Computed values

MgCo2V2O8 (space group #6) by r²SCAN+U -> magnetic moment per atom 0.5 μB per atom
RbPbIO6 (space group #182) by DFT-r2SCAN -> K/μ 2.31, compressional wave velocity 3.72 km s⁻¹, S-wave velocity V_S 1.95 km s⁻¹, average sound speed v_avg 2.18 km s⁻¹, Debye temperature T_D 248 K, κ_min 0.62 W/m·K
AgTeS2O8 (space group #12) by r²SCAN+rVV10 -> m_e* (DOS) 7.8 m₀, effective DOS N_c (T = 300 K) 5.5e+20 cm^-3, energy of the next same-spin conduction band above the lowest conduction band 1.35 eV, effective hole mass 3.1 m₀, hole density-of-states effective mass 4.9 m₀, effective density of states at the valence band edge at 300 K 2.7e+20 cm^-3
Fe3OF5 (space group #6) by r²SCAN+U -> Fe–O nearest-neighbor distance 1.90 angstrom, Fe–F nearest-neighbor distance 1.96 angstrom
Ba2PdO4 (space group #139) by DFT-r2SCAN -> Ba 5p orbital occupancy per atom 5.9, band center ε_5p − E_F of occupied Ba states -10.77 eV, Pd 4d orbital occupancy per atom 7.9, band center ε_4d − E_F of occupied Pd states -3.69 eV, O 2p orbital occupancy per atom 5.1, band center ε_2p − E_F of occupied O states -2.01 eV
CaYAgSn (space group F-43m) by DFT-r2SCAN -> real part ε_1 of the complex permittivity for 633 nm light 3.0, imaginary part of the dielectric constant at a wavelength of 633 nm 15
YSc2Au3 (space group #123) by DFT-r2SCAN -> DOS(E_F) (with SOC) 0.66 per eV per atom
CaHfBi (space group #129) by r²SCAN+rVV10 -> wavelength of the reflectance dip 530 nm, reflectance at the dip 32 %